{"formula": "ScGa3O6 (scandium gallium oxide)", "sg": "R3, No. 146", "xc": "PBE", "electron band mass [m_e]": 0.31}